AgCu3Au4Sn4 (010) (No. 12), film thickness 6.5 Å | HSE06 (remark: doubtful: it includes the strain energy of another functional's geometry) | surface energy: 0.6 J/m²
TiNi4 (110) (No. 87), film thickness 11.9 Å | HSE06 (remark: doubtful: it includes the strain energy of another functional's geometry) | surface energy: 2.3 J/m²
RbCl2F (P4/mmm), (110) surface, 11.2 Å film | PET-MAD-S 1.6 (machine-learned potential) | surface energy: 0.1 J/m²
Cu2SiS3 (010) (No. 44), film thickness 10.8 Å | r2SCAN+D4 | surface energy: 0.5 J/m²
Sc5AuAl4 (P4/mmm), (110) surface, 9.5 Å film | PBEsol | surface energy: 1.4 J/m²
ScAl2Si2 (0001) (No. 164), film thickness 6.2 Å | MS2 (remark: doubtful: it includes the strain energy of another functional's geometry) | surface energy: 1.0 J/m²
Ba2Pt6SiAs (11-20) (No. 166), film thickness 10.0 Å | r²SCAN | surface energy: 0.9 J/m²
Mg3Ru2PtSn3 (10-10) (No. 189), film thickness 12.9 Å | BEEF-vdW (remark: doubtful: it includes the strain energy of another functional's geometry) | surface energy: 1.1 J/m²
YAu2 (001) (No. 139), film thickness 17.9 Å | r2SCAN+SOC (remark: doubtful: it includes the strain energy of another functional's geometry) | surface energy: 1.4 J/m²
V3W2Mo3 (010) (No. 71), film thickness 6.5 Å | r²SCAN | surface energy: 3.2 J/m²
V5Pd (100) (No. 12), film thickness 8.9 Å | HSE06 (remark: doubtful: it includes the strain energy of another functional's geometry) | surface energy: 3.0 J/m²
K2MnI5 (100) (No. 107), film thickness 12.5 Å | vdW-DF (remark: doubtful: it includes the strain energy of another functional's geometry) | surface energy: 0.1 J/m²